SevenNet-l3i5 (machine-learned potential) gives tetragonal Ga4As3Bi (P-4m2) an energy of formation of -0.2 eV/atom.
PBE+D3 gives rhombohedral GaInAsSb (R3m) an energy of formation of -0.1 eV/atom.